Simulation summary

compound & space group & theory & E$_{mix}$ (ref. NaSr$_3$BiO$_6$ and NaSr$_3$SbO$_6$, both R$\bar{3}$c) [meV/atom] \\
\hline
Na$_2$Sr$_6$BiSbO$_{12}$ & R$\bar{3}$, rhombohedral & PBE+D4 & 1.486 \\